Calculated properties

SbVN2Cl2 (R3m) | vdW-DF-C09 | electronic DOS in a window of about ±0.2 eV centered on the Fermi energy 0.382 states/eV per atom | near-E_F spin polarization 19.28 % | highest spin magnetic moment among all atomic sites 0.380 Bohr magnetons